Computed values

crystal & space group & case & functional & remark & ω$_{max}$(Γ) [cm-1] \\
\hline
MgPb$_{2}$Zn$_{2}$Se$_{5}$ & I$\bar{4}$m2 & - & DFT (r2SCAN) & without LO-TO splitting & 309 \\
CsAgI$_{2}$ & P4/nmm & at the lattice parameters of CsAgBr$_{2}$ & DFT (r2SCAN) & without LO-TO splitting & 165 \\
Ba$_{2}$V$_{3}$O$_{9}$ & P2$_{1}$ & ε_[001] = +0.75%, uniaxial & DFT (r2SCAN) & without LO-TO splitting & 946 \\
Nb$_{2}$CP$_{2}$ & C2/m & - & HSE06+D3(BJ) & without LO-TO splitting & 680 \\
Ti$_{2}$GaSb$_{3}$ & P$\bar{4}$m2 & - & DFT (r2SCAN) & without LO-TO splitting & 251 \\
AgInBr$_{4}$ & I$\bar{4}$ & under 3 GPa pressure & PET-MAD-S 1.6 (machine-learned potential) & without LO-TO splitting & 236 \\
LiTlRuH$_{6}$ & P312 & - & PET-OMat-S (machine-learned potential) & without LO-TO splitting & 1978 \\
CdZn2S3 & P3m1 & at 1.5 GPa & PBEsol+D3(BJ) & without LO-TO splitting & 367 \\